DFT results

Crystal & Space group & System & Method & Remark & Result \\
\hline
elementary step Rh(CH2CHCH2)(CO)2* → Rh(CO)2* + CH2CHCH2* over Rh(111) in the presence of 7.9 preadsorbed CO species per nm² & - & slab cell with a surface area of 1.01 nm² & harmonic transition-state theory on RPBE//rev-vdW-DF2 & the barrier may be too high, as the path starts above the reactants' lowest state; the layer rearranges into a higher form than its reference, and a lower one may exist; a lower path may have been missed; may be too fast, as any rise to the separated fragments isn't counted & log10 γ (reaction probability per gas-phase collision with the surface, no blocking by the layer, 300 °C) -20.8 \\
wurtzite aluminum nitride & P6_3mc & lithium on the aluminum site neighboring titanium on the aluminum site, charge +1, spin 1, about C1 symmetry, nucleus: Al with 4 N at 1.87 to 1.89 Å, 4.61 Å from the atom with the most spin & hybrid DFT (HSE06) & the ground state is unsure & quadrupole coupling constant CQ(²⁷Al) -3.82 MHz; quadrupolar asymmetry parameter ηQ 0.68; atomic spin population (Voronoi partitioning) -0.001 electrons; integrated s spin density inside the atomic PAW sphere -0.003 electrons; p-projected spin magnetization within the atom's PAW sphere -0.004 electrons; integrated d spin density inside the atomic PAW sphere 0.004 electrons \\
V_O + H near the interface of o-Hf0.5Zr0.5O2(100) on amorphous SiO2 & - & 1.8 Å beyond interface 1, inside orthorhombic Hf0.5Zr0.5O2 & DFT (r2SCAN) & one site in one model; the defect moves or rebonds away from this site; the passivant doesn't stay bonded at the defect; a nearby site is lower; a lower state of another sort isn't counted; includes a wider rearrangement of the stack; its depth differs with its charge; not checked against measurements & binding energy (positive if bound) relative to a free H atom (Fermi level at the VBM of orthorhombic Hf0.5Zr0.5O2) 3.96 eV; binding energy (positive if bound) relative to a free H atom (Fermi level at mid-gap of orthorhombic Hf0.5Zr0.5O2) 1.73 eV \\
a shorted capacitor of polar (Pca21) ZrO2 (111) between Ru(0001) electrodes & - & 6 cation planes thick, hcp Ru strained to fit the film, abrupt single-domain model, polarization counted from cubic fluorite, with 1 O removed for each outermost cation at its top interface, polarized away from the top interface, at the interface that the polarization points away from & r2SCAN+rVV10 & not checked against measurements & interfacial separation (outermost film cations to first electrode plane) 2.39 angstrom; intralayer buckling of the electrode's 1st layer 0.14 angstrom; areal charge density σ of the nearer electrode half from Bader analysis -5.15 e/nm² \\